Simulation summary

Hf2CoNi3Si4 in P-4m2 was studied in rVV10, where its formation energy per atom equals -0.66 eV/atom.
Selenium incorporated on the phosphorus sublattice in La2Pd5P2 in P4/mmm (1 in 8) was studied in SG4, where its density of states within about 0.4 eV of the Fermi energy equals 0.353 states/eV per atom.
Within r²SCAN, arsenic incorporated on the nitrogen sublattice (site 3 of 3) in Ga4Al2N5P in R3 (1 in 10) is found to have a lattice constant a of 5.776 Å, a length of lattice vector c of 16.33 Å, a mean dopant–neighbour distance over the 4 closest atoms of 2.314 Å and a change in cell volume per atom of 6.339 %.
Within PBEsol, a neutral Pd interstitial in Rb2PdF3Cl in Amm2 (28-atom cell) is found to have a theoretical widest gap in the density of states around E_F of 1.746 eV and a theoretical gap between the highest occupied and lowest unoccupied levels of 0.857 eV.
When AgGaP2Se6 (α, orthorhombic, Pbca) is measured, the band gap is 2.6 eV. AgGaP2Se6 in P-31c was studied in HSE12, where its theoretical smallest direct gap equals 1.889 eV.
Vanadium incorporated on the titanium sublattice in HfTiN2O in I4mm (1 in 5) was studied in HSE06, where its theoretical gap between the highest occupied and lowest unoccupied levels equals 1.941 eV, its net spin magnetisation per cell equals 1 μB and its largest local magnetic moment (spin contribution) equals 0.952 μB.
Within WC, an atomically thin sheet of lanthanum dibromide is found to have a work function φ of 4.03 eV.
Neutral antisite scandium on the palladium sublattice in ScPdP in P31m (27-atom cell, from the pure elements) was studied in r²SCAN, where its defect formation energy equals 0.89 eV.
Within r²SCAN+rVV10, Ca2Rh6B in Fm-3m is found to have a formation energy per atom of -0.35 eV/atom.
Within BEEF-vdW, a Zr2BN(001) slab in Cmcm (4.8 Å film) is found to have a density of states within about 0.2 eV of the Fermi energy of 0.603 states/eV per atom.
Neutral antisite yttrium on the tin sublattice in La2YSn in P4/mmm (32-atom cell, from the pure elements) was studied in PBEsol, where its defect formation energy equals 2.74 eV.
The (001) surface of Hf5Ru6Sn in Immm (20.4 Å film) was studied in optB88-vdW, where its work function φ equals 4.78 eV.
a Tl2PdHgCl6(100) slab in C2/m (10.3 Å film) was studied in r²SCAN, where its surface energy γ equals 0.12 J m-2.
A neutral missing phosphorus atom (site 1 of 2) in B3P2As in P3m1 (24-atom cell) was studied in LAK (remark: doubtful: the cell, or its vacuum, may be too small for this result), where its net spin magnetisation per cell equals 1 μB and its largest local magnetic moment (spin contribution) equals 0.362 μB.
Within HSE06, a RuAl12(001) slab in Im-3 (7.5 Å film) is found to have a theoretical electronic band gap of 0.00 eV.
The (10-10) surface of MgZn2O3 in P-3m1 (10.4 Å film) was studied in r²SCAN+D3(BJ)-ATM, where its surface energy γ equals 2.83 J m-2.
Within PBEsol, a (101) surface slab of Ta3WMn2 (about 12 Å thick ({310} on the underlying cubic axes), with Fe for the outermost Mn) is found to have a density of states within about 0.2 eV of the Fermi energy of 0.851 states/eV per atom, a spin polarization near E_F of -0.65 % and a largest local magnetic moment (spin contribution) of 1.314 μB.
a Mn2Co3Al(100) slab in Cmmm (7.9 Å film) was studied in HISS, where its theoretical electronic band gap equals 0.00 eV.
TaRh6Pt5 in Cmmm was studied in mBEEF (remark: doubtful: it includes the strain energy of another functional's geometry), where its formation energy per atom equals -0.29 eV/atom.
A neutral missing niobium atom in Nb2W3Mo2 in R-3m (28-atom cell) was studied in r²SCAN, where its density of states within about 0.4 eV of the Fermi energy equals 0.548 states/eV per atom.
Within HSE06, a neutral Ag interstitial in SrAg4Ge2 in P2/m (28-atom cell, from the pure elements) (remark: doubtful: it includes the strain energy of another functional's geometry) is found to have a defect formation energy of 1.74 eV.
Within v2-sregTM, nitrogen incorporated on the oxygen sublattice in AuBiOS in Cmme (12.5% N) is found to have a density of states within about 0.4 eV of the Fermi energy of 0.137 states/eV per atom.
A (10-11) surface slab of Ta2W3Mo2 (about 11 Å thick (on the ordered crystal's own axes)) was studied in LDA, where its work function φ equals 3.67 eV.
Within r²SCAN, the (001) surface of ScNiAl2 in Cmcm (6.6 Å film) is found to have a density of states within about 0.2 eV of the Fermi energy of 0.704 states/eV per atom.
Within HSE06, iridium incorporated on the silver sublattice in phi-AgIn2 in I4/mcm (1 in 8) is found to have a density of states within about 0.4 eV of the Fermi energy of 0.339 states/eV per atom.
Within r²SCAN, a Co3PdNi(001) slab in Cmcm (8.1 Å film) is found to have a work function φ of 4.82 eV.
Within PBEsol, In substituting for Pd in PtPdNi6 in P4/mmm (1 in 4) is found to have a density of states within about 0.4 eV of the Fermi energy of 1.465 states/eV per atom, a spin polarization near E_F of -53.65 %, a net spin magnetisation per cell of 17.06 μB and a largest local magnetic moment (spin contribution) of 0.704 μB.
A neutral missing selenium atom (site 2 of 3) in CsKSe5 in Cm (28-atom cell) was studied in PBEsol, where its mean radial displacement of the defect's first coordination shell (positive outward) equals 0.157 Å and its largest host-atom relaxation distance equals 0.425 Å.
Cs2TaBr6 in Fm-3m was studied in rMS-RPBEl, where its density of states within about 0.4 eV of the Fermi energy equals 0.815 states/eV per atom.
The (110) surface of CrIr2Zn in P4/mmm (7.7 Å film) was studied in PBEsol, where its avg. NN distance r_NN equals 2.491 Å, its slab thickness between the outermost nuclei equals 6.210 Å and its minimum distance between any two atoms equals 2.379 Å.
Within r²SCAN, a TiW2(001) slab in I4/mmm (14.2 Å film) is found to have an avg. NN distance r_NN of 2.659 Å, a slab thickness between the outermost nuclei of 12.20 Å and a minimum distance between any two atoms of 2.614 Å.
ordered Cu4Sn0.5Ge0.5 in P422 was studied in r²SCAN, where its mean atomic volume equals 14.1 Å³/atom.